Computed values

Cd$_{3}$MnS$_{3}$Se [Amm2] ((001) biaxial strain, ε = +1%) was studied in MACE-MPA-0 (machine-learned potential), where its average volume per atom equals 26.2 Å³ per atom.
Within HSE06+D3(BJ), BiAs$_{2}$Te$_{3}$ [P$\bar{3}$m1] (remark: doubtful: it includes the strain energy of another functional's geometry) is found to have a formation energy of -0.02 eV per atom.
Within DFT-LDA, Hf3FeIr2 [P4/mmm] (+2.4% biaxial strain in the (001) plane, other dimensions held) (remark: doubtful) is found to have a net magnetization of 0.15 Bohr magnetons per atom.
Within DFT-LDA, CdBiI [P2$_{1}$/m] is found to have a lowest zone-centre optic mode frequency (negative when imaginary) of 25.71 cm⁻¹.
Within PET-OMat-S (machine-learned potential), Sc$_{2}$TiAs$_{3}$ [I4/mmm] is found to have a lowest zone-centre optic mode frequency (negative when imaginary) of 90.29 cm⁻¹.
Within DFT (PBEsol), FePd$_{2}$Ni [P2/m] is found to have a cell length a of 4.497 angstrom, a unit-cell parameter b of 2.671 angstrom, a cell length c of 4.611 angstrom, a crystallographic density D$_{x}$ of 10.47 g cm⁻³, a mean distance to the closest neighbouring atom of 2.604 angstrom and a β angle of the conventional unit cell of 110.3 deg.
WFe3 [P4/mmm] was studied in MACE-MPA-0 (machine-learned potential) (remark: without LO-TO splitting), where its highest-frequency Γ mode without LO–TO splitting equals 222 cm⁻¹.
Within DFT (PBEsol), CaMgO4 [P-1] (P-1 order with 58% unlike pairs) is found to have a formation energy of -1.89 eV per atom.
Within DFT (PBEsol), Cu$_{2}$SnSiP$_{4}$ [Ama2] (remark: doubtful: the average over energy may be far from the value at the Fermi level itself, and can even change the other way) is found to have a density of states within about 0.4 eV of the Fermi energy of 0.335 states/eV per atom.
Within SevenNet-l3i5 (machine-learned potential), Mo$_{3}$W$_{3}$Si$_{2}$ [R32] (biaxially strained by +2% in the (0001) plane, cell otherwise fixed) is found to have a strain energy of 19.43 meV atom⁻¹ and an average in-plane stress (σ$_{xx}$ + σ$_{yy}$)/2 (tensile > 0) of 9.772 GPa.
KPrS$_{2}$ [R$\bar{3}$m] ((0001) biaxial strain, ε = -0.8%) was studied in vdW-DF2 (remark: doubtful: the cells may be in different spin or electronic states, so their differences needn't come from the stated change), where its density of states within about 0.2 eV of the Fermi energy equals 1.082 states/eV per atom and its average band velocity magnitude at E$_{F}$ equals 0.712 10⁵ m/s.
Within PBEsol+DMFT, Ta$_{2}$FeSi$_{2}$ [P4/mbm] is found to have a maximum dynamically screened moment of a d shell in the paramagnetic state of 0.120 Bohr magnetons, a maximum instantaneous local moment of a d shell of 1.693 Bohr magnetons and an effective mass enhancement of 1.104.
Within DFT (PBEsol), CdPbAs2 [I-42d] is found to have a G$_{VRH}$ of 18.93 GPa, a Hill-averaged Young's modulus of 50.32 GPa, a second-order elastic constant C$_{11}$ of 64.17 GPa, a second-order elastic constant C$_{12}$ of 41.65 GPa, a second-order elastic constant C$_{13}$ of 41.11 GPa and a second-order elastic constant C$_{33}$ of 65.75 GPa.
MgHgZn$_{3}$Se$_{5}$ [Imm2] was studied in DFT (r2SCAN), where its formation energy equals -0.83 eV per atom.
Within DFT-LDA, VCu7 [Fm-3m] is found to have a density of states within about 0.2 eV of the Fermi energy of 0.702 states/eV per atom, a spin polarization around the Fermi energy of 31.06 % and a largest on-site spin moment of 1.870 Bohr magnetons.
Hf4Pd7Ge6 [Im-3m] (at 2.5 GPa) was studied in PET-OMat-S (machine-learned potential), where its average volume per atom equals 16.6 Å³ per atom.